boron nitride [F-43m] (+0.5% biaxial strain in the (111) plane) was studied in PET-OMAD-S (machine-learned potential), where its mean lattice thermal conductivity at 300 K equals 784.2 W/(m K), its lattice thermal conductivity across the c axis at 300 K equals 782.0 W/(m K), its lattice thermal conductivity along the c axis at 300 K equals 788.5 W/(m K) and its mean lattice thermal conductivity at 300 K with a single isotope of each element equals 1498 W/(m K). Measurements on unstrained BN (cubic, F-43m) find a thermal conductivity of 6 W/(cm K) (polycrystal). Measurements on unstrained BN (zincblende, F-43m) find a thermal conductivity of 7.4 W/(cm K), or 740 W/(m K).
Within PET-OMAD-S (machine-learned potential), ordered AlP0.5Sb0.5 [Pmn2_1] is found to have a mean lattice thermal conductivity at 300 K of 22.18 W/(m K) and a mean lattice thermal conductivity at 300 K with a single isotope of each element of 22.46 W/(m K).